Simulation summary

Formula; Space group; System; Functional; Remark; Surface energy [J/m²]
AuGeTe(0001) surface; P-3m1; -; r2SCAN+D4; -; 0.14
Cu4PtZr(100) surface; F-43m; -; r2SCAN+rVV10; -; 2.32
inverse perovskite InDy3N(211) surface; -; -; r2SCAN meta-GGA; -; 1.49
Ti3NbIn2N2; P3m1; (0001) surface; DFT-LDA; -; 2.00
ordered Mn3Ge0.5Si0.5(001) surface; P4/mmm; -; r2SCAN meta-GGA; -; 1.78
Rh6Nb7(0001) surface; R-3m; -; r2SCAN meta-GGA; -; 2.36
C15 Laves phase V2Ta(100) surface; -; -; DFT-LDA; -; 3.21
Ga17Ru7Zr6(100) surface; Fm-3m; -; r2SCAN meta-GGA; -; 1.77
cubic FeVSb(100) surface; -; -; r2SCAN meta-GGA; -; 1.53
Sc2Ti3Ge4; Pnma; (010) surface; r2SCAN meta-GGA; -; 1.48
GaV3C(130) surface; Cmcm; -; r2SCAN meta-GGA; -; 2.21
Sn2Mo(10-10) surface; P6222; -; r2SCAN meta-GGA; -; 1.19
Ga5Pd2Sc5(010) surface; Immm; -; DFT (PBEsol); -; 1.39
C6O3N6(010) surface; P21; -; r2SCAN+rVV10; -; 0.16
Bi4Pb7Se13(001) surface; C2/m; -; r2SCAN meta-GGA; -; 0.17
LaScCu2Si2; P-3m1; (10-13) surface; r2SCAN meta-GGA; -; 1.38
NbAgCs2Se4(012) surface; Fddd; -; r2SCAN+rVV10; -; 0.25
CoCaOS(11-20) surface; P63mc; -; r2SCAN+U; -; 0.94
ZrSc2O(021) surface; Cmmm; -; r2SCAN+rVV10; -; 1.60
YLa2O3(131) surface; C2/m; -; r2SCAN+rVV10; -; 1.10
Sr16ScRh7Ta8O48; I4/m; (110) surface; r2SCAN meta-GGA; -; 1.38
ordered Ga0.125Al0.875Si2O6(010) surface; P1; -; r2SCAN+rVV10; -; 0.13
Sc2GeO5(110) surface; C2/c; -; r2SCAN meta-GGA; -; 1.06
LuLiCl4(11-1) surface; P2/c; -; r2SCAN meta-GGA; -; 0.23
ordered MgIn0.25Al0.75CrS4(111) surface; P2/m; -; r2SCAN meta-GGA; -; 0.80
Pt3CaP(201) surface; P4/nmm; -; r2SCAN meta-GGA; -; 1.01
V5SiC2; Immm; (010) surface; r2SCAN meta-GGA; -; 2.90
ReSi; P213; (221) surface; r2SCAN meta-GGA; -; 2.58
MnSn2 (manganese distannide); I4/mcm; (111) face; r2SCAN meta-GGA; -; 0.82
In3Hg8K3(011) surface; Immm; -; r2SCAN+rVV10; -; 0.50
ordered ZnSiSb1.9375As0.0625(110) surface; C2; -; r2SCAN meta-GGA; may be polar; 0.69
CrB-type AlHf(001) surface; -; -; DFT (PBEsol); -; 1.93